First-principles data

With LAK on r2SCAN geometries, we obtain for an O atom (bonded to 2 Ga and 1 Zn; 2.67 Å from the defect) at interstitial H (charge -1; as a hydroxyl; nearest metals Zn at 2.4 Å, Zn at 2.5 Å, Zn at 2.8 Å, In at 2.9 Å and Ga at 2.9 Å) in non-crystalline In–Ga–Zn oxide with [In]:[Ga]:[Zn] = 1:3:2 (remark: such values missed their lab check; a learned potential made the glass; metals trap two of the electrons, and in HSE06 such forms are almost never as stable as charge +1) a quadrupole coupling C_Q of ¹⁷O of 4.86 MHz. With HSE06 on r2SCAN geometries, we obtain for an O atom (bonded to 2 Ga and 1 Zn; 2.74 Å from the defect) at interstitial H (charge +1; as a hydroxyl; nearest metals Zn at 2.4 Å, Zn at 2.5 Å, Zn at 2.5 Å, Zn at 2.6 Å and Zn at 2.6 Å) in amorphous Ga-Zn mixed oxide with a molar Ga-to-Zn ratio of 1:5 (remark: such values missed their lab check; a learned potential made the glass) a quadrupole coupling C_Q of ¹⁷O of 5.29 MHz. Calculations on an O atom (bonded to 2 In, 1 Ga and 1 Zn at 1.89 to 2.29 Å) in non-crystalline In–Ga–Zn oxide with [In]:[Ga]:[Zn] = 3:1:1 (quenched sample no. 4, free of defects) with LAK on r2SCAN geometries (remark: such values missed their lab check; a learned potential made the glass) yield a quadrupole coupling C_Q of ¹⁷O of 2.29 MHz. Calculations on an O atom (bonded to 2 Ga and 1 Zn at 1.80 to 1.99 Å) in non-crystalline In–Ga–Zn oxide with [In]:[Ga]:[Zn] = 2:2:1 (quenched sample no. 4, free of defects) with r²SCAN (remark: such values missed their lab check; a learned potential made the glass) yield a quadrupole coupling C_Q of ¹⁷O of 4.81 MHz and a field-gradient asymmetry η of 0.77. With r²SCAN, we obtain for an O atom (bonded to 2 Ga and 1 Zn; 3.89 Å from the defect) at an O vacancy (charge 0; the missing O was bonded to 2 Ga and 2 Zn; nearest metals Ga at 1.4 Å, Zn at 1.6 Å, Zn at 2.3 Å, Ga at 2.4 Å and Zn at 3.5 Å) in amorphous InGaZnO<sub>4</sub> (remark: such values missed their lab check; a learned potential made the glass) a quadrupole coupling C_Q of ¹⁷O of 4.50 MHz and a field-gradient asymmetry η of 0.76. Calculations on an O atom (bonded to 2 In and 1 Ga; to 2 In and 2 Ga without the defect; 3.63 Å from the defect) at interstitial H (charge +1; as a hydroxyl; nearest metals Ga at 2.5 Å, Ga at 2.7 Å, In at 2.7 Å, In at 2.7 Å and Ga at 2.8 Å) in amorphous In-Ga mixed oxide with a molar In-to-Ga ratio of 1:1 with r²SCAN (remark: such values missed their lab check; a learned potential made the glass) yield a quadrupole coupling C_Q of ¹⁷O of -3.33 MHz and a field-gradient asymmetry η of 0.46. With r²SCAN, we obtain for an O atom (bonded to 3 In and 1 Zn; 3.02 Å from the defect) at an O vacancy (charge 0; the missing O was bonded to 4 In; nearest metals In at 1.7 Å, In at 1.9 Å, In at 2.1 Å, In at 2.6 Å and Zn at 3.2 Å) in non-crystalline In–Ga–Zn oxide with [In]:[Ga]:[Zn] = 5:1:3 (remark: such values missed their lab check; a learned potential made the glass; it may ionize in a larger cell) a quadrupole coupling C_Q of ¹⁷O of 2.74 MHz and a field-gradient asymmetry η of 0.49. With r2SCAN with semicore states, we obtain for an O atom (bonded to 2 In and 1 Ga at 1.86 to 2.13 Å) (the lower in coupling of 2 such) in amorphous In-Ga mixed oxide with a molar In-to-Ga ratio of 2:1 (quenched sample no. 1, free of defects) (remark: such values missed their lab check; a learned potential made the glass) a quadrupole coupling C_Q of ¹⁷O of 4.58 MHz. Calculations on an O atom (of a hydroxyl; neighbours In at 2.17 Å (which has 6 O), In at 2.27 Å (5 O); H at 0.966 Å; 0.97 Å from the defect) at an O vacancy holding two H (charge +2; as one H on metal and a hydroxyl; the missing O was bonded to 2 In and 1 Ga; nearest metals Ga at 1.8 Å, In at 2.2 Å, In at 2.4 Å, Ga at 3.4 Å and Zn at 3.5 Å) in non-crystalline In–Ga–Zn oxide with [In]:[Ga]:[Zn] = 3:1:2 with r²SCAN (remark: such values missed their lab check; a learned potential made the glass) yield a quadrupole coupling C_Q of ¹⁷O of -6.57 MHz and a field-gradient asymmetry η of 0.49. With HSE06 on r2SCAN geometries, we obtain for an O atom (bonded to 4 Ga; to 3 Ga without the defect; 2.31 Å from the defect) at an O vacancy holding one H (charge +1; as H on metal; the missing O was bonded to 3 Ga; nearest metals Ga at 1.8 Å, Ga at 2.0 Å, Ga at 2.3 Å, Ga at 3.1 Å and Ga at 3.2 Å) in amorphous Ga<sub>2</sub>O<sub>3</sub> (remark: such values missed their lab check; a learned potential made the glass) a quadrupole coupling C_Q of ¹⁷O of 3.44 MHz. With HSE06 on r2SCAN geometries, we obtain for an O atom (bonded to 3 Ga; 3.73 Å from the defect) at an O vacancy holding one H (charge +1; as H on metal; the missing O was bonded to 1 In and 2 Ga; nearest metals Ga at 2.0 Å, In at 2.0 Å, Ga at 2.4 Å, Ga at 3.5 Å and Zn at 3.5 Å) in non-crystalline In–Ga–Zn oxide with [In]:[Ga]:[Zn] = 2:3:1 (remark: such values missed their lab check; a learned potential made the glass) a quadrupole coupling C_Q of ¹⁷O of 5.05 MHz. With LAK on r2SCAN geometries, we obtain for an O atom (bonded to 2 In, 1 Ga and 1 Zn; 2.96 Å from the defect) at interstitial H (charge +1; as a hydroxyl; nearest metals In at 2.6 Å, Ga at 2.6 Å, In at 2.7 Å, Ga at 2.8 Å and In at 2.8 Å) in amorphous In-Ga-Zn oxide (In:Ga:Zn = 2:1:1) (remark: such values missed their lab check; a learned potential made the glass) a quadrupole coupling C_Q of ¹⁷O of 2.37 MHz. With r²SCAN, we obtain for an O atom (bonded to 1 Ga and 3 Zn; to 1 Ga and 2 Zn without the defect; 2.95 Å from the defect) at an O vacancy (charge +2; the missing O was bonded to 2 Ga and 2 Zn; nearest metals Ga at 2.1 Å, Zn at 2.4 Å, Zn at 2.8 Å, Ga at 3.0 Å and Zn at 3.4 Å) in amorphous Ga-Zn mixed oxide with a molar Ga-to-Zn ratio of 1:2 (remark: such values missed their lab check; a learned potential made the glass; includes a lasting rearrangement of the glass) a quadrupole coupling C_Q of ¹⁷O of -3.14 MHz and a field-gradient asymmetry η of 0.87. Calculations on an O atom (bonded to 1 In, 1 Ga and 1 Zn at 1.83 to 2.11 Å) in non-crystalline In–Ga–Zn oxide with [In]:[Ga]:[Zn] = 1:4:1 (quenched sample no. 1, free of defects) with HSE06 on r2SCAN geometries (remark: such values missed their lab check; a learned potential made the glass) yield a quadrupole coupling C_Q of ¹⁷O of 5.35 MHz. Calculations on an O atom (bonded to 2 In and 1 Ga; 3.34 Å from the defect) at interstitial H (charge -1; as H on metal; nearest metals In at 1.8 Å, In at 2.5 Å, In at 2.9 Å, Zn at 3.3 Å and Zn at 3.5 Å) in non-crystalline In–Ga–Zn oxide with [In]:[Ga]:[Zn] = 4:1:1 with HSE06 on r2SCAN geometries (remark: such values missed their lab check; a learned potential made the glass; usually not the lowest form at this charge; includes a lasting rearrangement of the glass; the sign means little, as η is near 1) yield a quadrupole coupling C_Q of ¹⁷O of -2.75 MHz. Calculations on an O atom (bonded to 2 In and 2 Zn; 3.51 Å from the defect) at an O vacancy holding one H (charge +1; as H on metal; the missing O was bonded to 2 In and 2 Zn; nearest metals Zn at 1.8 Å, Zn at 1.9 Å, In at 2.2 Å, In at 2.6 Å and Ga at 3.4 Å) in non-crystalline In–Ga–Zn oxide with [In]:[Ga]:[Zn] = 2:1:2 with HSE06 on r2SCAN geometries (remark: such values missed their lab check; a learned potential made the glass) yield a quadrupole coupling C_Q of ¹⁷O of -1.12 MHz.